When CeScS2 (R-3m) is calculated with DFT-PBE, the volume is 20.4 Å³ per atom. When CdHfO₃ (R32, rhombohedral) is calculated with DFT (r2SCAN), the volume is 13.0 Å³ per atom. We ran DFT (r2SCAN) on BRh₆Ti₂ (P4/mmm, tetragonal) and found that its volume is 13.5 Å³ per atom. When AgKS (P6₃/mmc, hexagonal) is calculated with optB86b-vdW, the volume is 24.5 Å³ per atom.